Within r2SCAN+rVV10, LaCoRhPt3 in No. 74 (remark: not the ground state; doubtful: it includes the strain energy of another functional's geometry) is found to have an E_mix (ref. LaRh2Pt3 and LaCo2Pt3, both Cmmm) of 23.00 meV atom⁻¹.